First-principles data

Task: estimate the LDA result for tetragonal BaYSb (P4/nmm) (lattice parameters set to BaCaSb values) (remark: doubtful: the average over energy may be far from the value at the Fermi level itself, and can even change the other way).
Answer: DOS near E_F (about ±0.2 eV) 1.656 states/eV per atom